[r2SCAN] a-Ga-Zn-O (cation ratio Ga:Zn = 5:1), Ga atom (bonded to 5 O; 3.99 Å from the defect) at an O vacancy (charge +2; the missing O was bonded to 3 Ga; nearest metals Ga at 1.9 Å, Ga at 2.2 Å, Ga at 2.3 Å, Ga at 3.0 Å and Ga at 3.5 Å) (remark: not checked against measurements; a learned potential made the glass; without the cell's charged background, about 0.2 eV higher per unit of positive charge; with the core hole its sign may differ): initial-state ΔBE(Ga 1s) vs. the Ga mean in the defect-free film = -0.20 eV, Ga 1s BE shift (initial state only, same atom, defective minus pristine) = 0.09 eV
[r2SCAN] a-In-Ga-O (cation ratio In:Ga = 1:5), Ga atom (bonded to 4 O; to 5 O without the defect; 2.22 Å from the defect) at an O vacancy holding one H (charge +1; as H on metal; the missing O was bonded to 3 Ga; nearest metals Ga at 1.9 Å, Ga at 2.2 Å, Ga at 2.5 Å, Ga at 3.4 Å and Ga at 3.4 Å) (remark: not checked against measurements; a learned potential made the glass; includes a lasting rearrangement of the glass; without the cell's charged background, about 0.2 eV higher per unit of positive charge; with the core hole its sign may differ): initial-state ΔBE(Ga 1s) vs. the Ga mean in the defect-free film = 0.31 eV, Ga 1s BE shift (initial state only, same atom, defective minus pristine) = 0.46 eV
[r2SCAN] amorphous Ga-Zn oxide (Ga:Zn = 2:1), Ga atom (bonded to 4 O and 1 H; to 5 O without the defect; 1.77 Å from the defect) at an O vacancy holding two H (charge 0; as two H on metals; the missing O was bonded to 2 Ga and 2 Zn; nearest metals Zn at 1.7 Å, Ga at 2.0 Å, Ga at 2.2 Å, Zn at 2.4 Å and Zn at 3.5 Å) (remark: not checked against measurements; a learned potential made the glass; with the core hole its sign may differ): initial-state ΔBE(Ga 1s) vs. the Ga mean in the defect-free film = 0.11 eV, Ga 1s BE shift (initial state only, same atom, defective minus pristine) = 0.33 eV
[r2SCAN] amorphous In-Ga-Zn-O (In:Ga:Zn = 1:4:1), Ga atom (bonded to 4 O; 3.93 Å from the defect) at an O vacancy (charge +2; the missing O was bonded to 2 Ga and 1 Zn; nearest metals Ga at 1.9 Å, Zn at 2.1 Å, Ga at 2.6 Å, Ga at 3.4 Å and Ga at 3.4 Å) (remark: not checked against measurements; a learned potential made the glass; includes a lasting rearrangement of the glass; without the cell's charged background, about 0.2 eV higher per unit of positive charge; with the core hole its sign may differ): initial-state ΔBE(Ga 1s) vs. the Ga mean in the defect-free film = 0.01 eV, Ga 1s BE shift (initial state only, same atom, defective minus pristine) = -0.14 eV
[r2SCAN] non-crystalline Ga2O3, Ga atom (with a share of the trapped electrons; neighbours O at 1.89, 2.02, 2.10 and 2.10 Å; nearest metal Ga at 2.54 Å; 1.51 Å from the defect) at an O vacancy holding one H (charge -1; as H on metal; the missing O was bonded to 3 Ga; nearest metals Ga at 1.4 Å, Ga at 1.5 Å, Ga at 2.6 Å, Ga at 2.8 Å and Ga at 3.4 Å) (remark: not checked against measurements; a learned potential made the glass; the structure isn't a minimum in HSE06; metals trap two of the electrons; without the cell's charged background, about 0.2 eV higher per unit of positive charge; with the core hole its sign may differ): initial-state ΔBE(Ga 1s) vs. the Ga mean in the defect-free film = 0.01 eV, Ga 1s BE shift (initial state only, same atom, defective minus pristine) = -0.07 eV
[r2SCAN] amorphous In-Ga-Zn-O (In:Ga:Zn = 2:3:1), Ga atom (neighbours O at 1.88, 1.95, 1.97 and 2.03 Å; H at 1.58 Å; nearest metal Ga at 2.99 Å; 1.58 Å from the defect) at an O vacancy holding two H (charge 0; as two H on metals; the missing O was bonded to 1 In, 2 Ga and 1 Zn; nearest metals Ga at 2.0 Å, Ga at 2.2 Å, In at 2.3 Å, Zn at 2.8 Å and Ga at 3.4 Å) (remark: not checked against measurements; a learned potential made the glass; with the core hole its sign may differ): initial-state ΔBE(Ga 1s) vs. the Ga mean in the defect-free film = -0.22 eV, Ga 1s BE shift (initial state only, same atom, defective minus pristine) = -0.46 eV
[r2SCAN] a-Ga-Zn-O (cation ratio Ga:Zn = 1:1), Ga atom (bonded to 5 O; 3.97 Å from the defect) at an O vacancy holding two H (charge 0; as two H on metals; the missing O was bonded to 1 Ga and 2 Zn; nearest metals Ga at 1.8 Å, Zn at 2.0 Å, Zn at 2.1 Å, Zn at 2.8 Å and Zn at 3.7 Å) (remark: not checked against measurements; a learned potential made the glass; with the core hole its sign may differ): initial-state ΔBE(Ga 1s) vs. the Ga mean in the defect-free film = 0.35 eV, Ga 1s BE shift (initial state only, same atom, defective minus pristine) = 0.13 eV